formula, symmetry, method, volume [Å³ per atom]
Mg2 Se4 Si1, I-42m, vdW-DF, 28.7
WAu3, Pmmm, DFT-r2SCAN, 17.0
ordered In₁.₅Ga₀.₅STe₂, P1, PET-OMat-S (machine-learned potential), 34.3
C1 Pb1 Si1 Sn1, R3m, DFT-HSE06, 22.1